First-principles data

We ran PBEsol on In3Al2P3Sb2 (space group Cm) and found that its mean atomic volume is 27 A^3/atom.

When the (100) surface plane of CaPdZn2Ge (space group Imm2) (4.1 Å film) is calculated with PET-OMAD-S (machine-learned potential), the surface energy γ is 1.0 J/m^2.

When the (100) surface plane of Li2ZnSiS4 (space group I-4) (13.8 Å film) is calculated with HISS, the computed minimum direct band gap is 4.634 eV.

We ran mBJ on a Ge-on-P substitution (GeP) in SnP2O6F2 (space group P-3) (1 in 6) and found that its net spin magnetic moment per cell is 1 μB and its largest local spin magnetic moment μ_spin is 0.319 μB.